Task: estimate the DFT (LDA) result for layered hexagonal (held flat) Al0.67Sc0.33N with Ca on 4.17% of the cation sites and O on 4.17% of the anion sites (stress-free, one quasi-random Al30Sc16Ca2N46O2 cell) (remark: not checked against measurements).
Answer: energy difference from the wurtzite phase, E − E_wurtzite 46.3 meV per formula unit

Q: What does DFT-PBEsol give for magnesium- and oxygen-doped cubic rocksalt Al0.67Sc0.33N (2.08% of cation sites and 2.08% of anion sites, respectively) (unstressed, disorder represented by a single Al31Sc16MgN47O quasirandom cell) (remark: the same calculation in r2SCAN+rVV10 missed its lab check)?
A: The energy difference from the wurtzite phase, E − E_wurtzite is 22.2 meV per formula unit.

Task: estimate the DFT-PBEsol result for zinc blende AlN with Sc on 50% of the cation sites (stress-free, one quasi-random Al24Sc24N48 cell) (remark: not checked against measurements).
Answer: energy difference from the wurtzite phase, E − E_wurtzite 67.1 meV per formula unit

Q: What does DFT-r2SCAN give for layered hexagonal (held flat) Al0.67Sc0.33N with Ge on 6.25% of the cation sites and compensating vacancies on 2.08% of the cation sites (stress-free, one quasi-random Al28Sc16Ge3N48 cell) (remark: not checked against measurements)?
A: The energy difference from the wurtzite phase, E − E_wurtzite is 110.5 meV per formula unit.

Q: What does DFT-PBEsol give for layered hexagonal GaN alloyed with Er (16.7% of the cation sublattice), flat layers imposed (unstressed, disorder represented by a single Ga40Er8N48 quasirandom cell) (remark: not checked against measurements)?
A: The energy difference from the wurtzite phase, E − E_wurtzite is 333.5 meV per formula unit.

Task: estimate the r²SCAN+rVV10 result for Al0.67Sc0.33N in the NaCl (B1) structure with 12.5% hafnium on the metal sites and compensating metal vacancies on 4.17% of them (unstressed, disorder represented by a single Al24Sc16Hf6N48 quasirandom cell) (remark: this method missed its lab check).
Answer: energy difference from the wurtzite phase, E − E_wurtzite 17.7 meV per formula unit

Task: estimate the r²SCAN+rVV10 result for Al-doped zinc-blende Ga0.75Sc0.25N (8.33% of cations replaced) (unstressed, disorder represented by a single Ga32Sc12Al4N48 quasirandom cell) (remark: not checked against measurements).
Answer: energy difference from the wurtzite phase, E − E_wurtzite 53.4 meV per formula unit

Task: estimate the r²SCAN+rVV10 result for GaN:Zn,Zr (4.17 and 4.17 cat%, respectively), layered hexagonal structure with the layers fixed flat (unstressed, disorder represented by a single Ga44Zn2Zr2N48 quasirandom cell) (remark: not checked against measurements).
Answer: energy difference from the wurtzite phase, E − E_wurtzite 427.0 meV per formula unit

Q: What does DFT (LDA) give for ZnO:Na,Al (16.7 and 16.7 cat%, respectively), layered hexagonal structure with the layers fixed flat (unstressed, disorder represented by a single Zn32Na8Al8O48 quasirandom cell) (remark: not checked against measurements)?
A: The energy difference from the wurtzite phase, E − E_wurtzite is 62.6 meV per formula unit.

Q: What does r²SCAN+rVV10 give for layered hexagonal Ga0.75Sc0.25N alloyed with In (12.5% of the cation sublattice), flat layers imposed (unstressed, disorder represented by a single Ga30Sc12In6N48 quasirandom cell) (remark: not checked against measurements)?
A: The energy difference from the wurtzite phase, E − E_wurtzite is 247.5 meV per formula unit.

Task: estimate the DFT (LDA) result for layered hexagonal GaN (layers constrained to be planar) with 33.3% of all cations replaced by Sc, exclusively in alternate basal planes (Ga32Sc16N48 supercell, zero stress) (remark: not checked against measurements).
Answer: energy difference from the wurtzite phase, E − E_wurtzite 197.8 meV per formula unit

Q: What does DFT (LDA) give for Gd-doped zinc-blende Al0.75Sc0.25N (4.17% of cations replaced) (unstressed, disorder represented by a single Al34Sc12Gd2N48 quasirandom cell) (remark: not checked against measurements)?
A: The energy difference from the wurtzite phase, E − E_wurtzite is 109.3 meV per formula unit.

Task: estimate the DFT-r2SCAN result for B1-phase Zn0.67Mg0.33O with Be occupying 8.33% of cation sites (unstressed, disorder represented by a single Zn28Mg16Be4O48 quasirandom cell) (remark: the same calculation in r2SCAN+rVV10 missed its lab check).
Answer: energy difference from the wurtzite phase, E − E_wurtzite 113.3 meV per formula unit

Q: What does HSE06 on r²SCAN+rVV10 geometries give for Sc-doped zinc-blende GaN (16.7% of cations replaced) (unstressed, disorder represented by a single Ga40Sc8N48 quasirandom cell) (remark: not checked against measurements)?
A: The energy difference from the wurtzite phase, E − E_wurtzite is 49.9 meV per formula unit.

Task: estimate the DFT (LDA) result for zinc blende AlN with Cr on 50% of the cation sites (stress-free, one quasi-random Al24Cr24N48 cell) (remark: not checked against measurements; a structure wasn't relaxed in its final electronic state; an electronic state is unsure; a structure has almost no gap, so the k-mesh may be too coarse; sensitive to the k-mesh or electronic state).
Answer: energy difference from the wurtzite phase, E − E_wurtzite -46.5 meV per formula unit

Task: estimate the DFT (LDA) result for GaN:Ca,Zr (25 and 25 cat%, respectively), layered hexagonal structure with the layers fixed flat (unstressed, disorder represented by a single Ga24Ca12Zr12N48 quasirandom cell) (remark: not checked against measurements).
Answer: energy difference from the wurtzite phase, E − E_wurtzite 103.3 meV per formula unit

Task: estimate the r²SCAN+rVV10 result for GaN:Mg,Ti (8.33 and 8.33 cat%, respectively), layered hexagonal structure with the layers fixed flat (unstressed, disorder represented by a single Ga40Mg4Ti4N48 quasirandom cell) (remark: not checked against measurements).
Answer: energy difference from the wurtzite phase, E − E_wurtzite 350.8 meV per formula unit

Task: estimate the DFT (LDA) result for rock-salt GaN co-doped with 25 at.% Zn and 25 at.% Ti (cation basis) (unstressed, disorder represented by a single Ga24Zn12Ti12N48 quasirandom cell) (remark: the same calculation in r2SCAN+rVV10 missed its lab check).
Answer: energy difference from the wurtzite phase, E − E_wurtzite 426.5 meV per formula unit

Q: What does r²SCAN+rVV10 give for AlN:B,Y (16.7 and 16.7 cat%, respectively), layered hexagonal structure with the layers fixed flat (unstressed, disorder represented by a single Al32B8Y8N48 quasirandom cell) (remark: not checked against measurements)?
A: The energy difference from the wurtzite phase, E − E_wurtzite is 266.8 meV per formula unit.

Task: estimate the DFT-r2SCAN result for the layered hexagonal polymorph of Al0.67Sc0.33N (kept unbuckled) with beryllium on 18.8% of the metal sites and 6.25% of the nitrogen sites vacant for charge balance (unstressed, disorder represented by a single Al23Sc16Be9N45 quasirandom cell) (remark: not checked against measurements).
Answer: energy difference from the wurtzite phase, E − E_wurtzite 82.2 meV per formula unit

Task: estimate the DFT-PBEsol result for B1-phase GaN with Sc occupying 25% of cation sites (unstressed, disorder represented by a single Ga36Sc12N48 quasirandom cell) (remark: the same calculation in r2SCAN+rVV10 missed its lab check).
Answer: energy difference from the wurtzite phase, E − E_wurtzite 433.3 meV per formula unit

Task: estimate the DFT-PBEsol result for layered hexagonal Al0.67Sc0.33N alloyed with B (16.7% of the cation sublattice), flat layers imposed (unstressed, disorder represented by a single Al24Sc16B8N48 quasirandom cell) (remark: not checked against measurements).
Answer: energy difference from the wurtzite phase, E − E_wurtzite 165.3 meV per formula unit

Task: estimate the DFT-PBEsol result for layered hexagonal (held flat) Al0.75Sc0.25N with Mg on 2.08% of the cation sites and O on 2.08% of the anion sites (stress-free, one quasi-random Al35Sc12MgN47O cell) (remark: not checked against measurements).
Answer: energy difference from the wurtzite phase, E − E_wurtzite 75.4 meV per formula unit

Q: What does DFT (LDA) give for layered hexagonal Al0.67Sc0.33N alloyed with Lu (8.33% of the cation sublattice), flat layers imposed (unstressed, disorder represented by a single Al28Sc16Lu4N48 quasirandom cell) (remark: not checked against measurements)?
A: The energy difference from the wurtzite phase, E − E_wurtzite is 32.8 meV per formula unit.